{"formula": "zinc-blende GaSb", "sg": "F-43m", "case": "Si on Sb's site next to a vacancy of Sb, charge +2, Cs symmetry", "xc": "HSE06 at r2SCAN's lattice", "average Si–Ga bond length (4 bonds of the defect Si, 64-site supercell, single k-point) [Å]": 2.423}